DFT results

SnCoGd3 (Pm-3m, no. 221)
functional: PET-OMat-S (machine-learned potential)
ΔH_f: -0.3 eV/atom

KH2I (Pmmn, no. 59)
functional: PBEsol
ΔH_f: -0.8 eV/atom

NiPtAgTa (I-4m2, no. 119)
functional: PET-OMat-S (machine-learned potential)
ΔH_f: -0.2 eV/atom

ordered PbBe2S1.5Se1.5 (P3m1, no. 156)
functional: HSE06
ΔH_f: -0.7 eV/atom

Hf2InB2 (Cmmm)
functional: PET-MAD-S 1.6 (machine-learned potential)
remark: doubtful: it relaxed to a cell whose proportions differ from the given one's by over 8%
ΔH_f: -0.7 eV/atom

SnCd3S2Se2 (Cmmm, no. 65)
functional: PET-MAD-S 1.6 (machine-learned potential)
ΔH_f: -0.6 eV/atom

ordered La2GeBr1.5Cl0.5 (Cm, no. 8)
functional: r2SCAN+D3(BJ)
ΔH_f: -1.9 eV/atom

ordered Ti0.5Hf0.5Ga3 (P4/mmm, no. 123)
functional: SOGGA
ΔH_f: -0.4 eV/atom

ZnSbSe (Pmn21, no. 31)
functional: PET-OMat-S (machine-learned potential)
remark: doubtful: it relaxed to a cell whose proportions differ from the given one's by over 8%
ΔH_f: -0.1 eV/atom

InCdMgKSe2S2 (C2, no. 5)
functional: LDA
ΔH_f: -0.9 eV/atom

ordered Ba2ZnAs0.5P1.5 (Cm, no. 8)
functional: PET-MAD-S 1.6+D3(BJ) (machine-learned potential)
ΔH_f: -1.2 eV/atom

NbSi (Pnma)
functional: r2SCAN+rVV10
remark: doubtful: it includes the strain energy of another functional's geometry
ΔH_f: -0.6 eV/atom